Calculated properties

Ti2CN (space group Pmmn), nitrogen-site oxygen, 1 in every 8 substituted
functional: r²SCAN
DOS within ~0.4 eV of EF: 0.293 states/eV per atom

Al2InGaO6 (space group R3)
functional: SevenNet-0 (machine-learned potential)
enthalpy of formation: -2.3 eV atom⁻¹

MgSc2GeO6 (space group P21/c)
functional: PET-OMAD-S (machine-learned potential)
average volume per atom: 10 Å^3/atom

Ga3Sn, (010) thin film, about 8 Å thick, orientation given in the ordered crystal's axes, with germanium in place of the outermost tin
functional: GGA-PBE
remark: doubtful
DOS within ~0.2 eV of EF: 0.247 states/eV per atom